Calculated properties

Task: estimate the r²SCAN result for a (100) film of TaNb (about 10 Å thick ({100} on the underlying cubic axes)).
Answer: WF 3.63 eV

Task: estimate the GFN1-xTB (tight binding) result for SnSi2Ge3 (Cmc21).
Answer: arithmetic mean of the Voigt and Reuss shear moduli 33.55 GPa, E_Hill 87.70 GPa, max. Γ phonon freq. (computed cell) 352.6 cm^-1, formation energy referenced to the P63mc phases of SiGe and SnGe -45.87 meV per atom, ν_VRH 0.307 and Vickers hardness (empirical model) 5.066 GPa